Calculated properties

HSE gives the Si-vacancy pair (SiGa–VGa) in monoclinic ZnGaInO4 (space group P2/m) (ordered cations, spin moment of 1 μB in the -1 charge state and 0 μB in the -2 charge state, with the -1 state in a metastable geometry) (remark: one charge is never the lowest (negative U); from an extrapolated curve; such barriers missed their lab check, and real ones can be far lower) a classical hole capture barrier at charge -2 from the configuration coordinate diagram of 0.20 eV.

transition-state theory with Eckart tunneling on ωB97M-V//ωB97X-D3(BJ) gives the gas-phase ligand exchange Mo((CH3)3CN)2Cl2 + Si2H6 → MoH((CH3)3CN)2Cl + SiH3SiH2Cl (remark: not checked against measurements) a log10 k at 100 °C (high-pressure limit, k in cm³ molecule⁻¹ s⁻¹) of -26.8, a log10 k at 200 °C (high-pressure limit, k in cm³ molecule⁻¹ s⁻¹) of -24.4, a log10 k at 300 °C (high-pressure limit, k in cm³ molecule⁻¹ s⁻¹) of -22.8 and a log10 k at 400 °C (high-pressure limit, k in cm³ molecule⁻¹ s⁻¹) of -21.6.

r2SCAN+rVV10 predicts that the band of the C-O stretch of O bonded to C and Hf (mixed with the rock of CH3 bonded to C; the lower in wavenumber of 2 such; 2 modes per cell) at the reacting site after the step O-H* + Hf(OiPr)4 → O-Hf(OiPr)3* + iPrOH on (101) surface of α-cristobalite SiO2 with 4.9 Q³ silanols/nm² (supercell cross-section 1.6 nm²) (remark: such values missed their lab check in r2SCAN+rVV10; the product may have lower forms) has a position of the band's lowest-lying mode in the harmonic approximation of 992 cm^-1, a harmonic wave number of the uppermost mode in the band of 1022 cm^-1, a harmonic wavenumber for polarization perpendicular to the surface of 1017 cm^-1 and a ν̃_harm for in-plane polarised light of 996 cm^-1.

r²SCAN gives P interstitial migration in cubic Ni3Si (space group Pm-3m) (P replacing Ni by kick-out, maximum-energy transition state for long-range migration in all three dimensions, coordination of P: 8 Ni + 4 Si, host Ni shifted off lattice sites) (remark: rough, from a coarse k-mesh) a relaxation volume of 21.3 Å^3.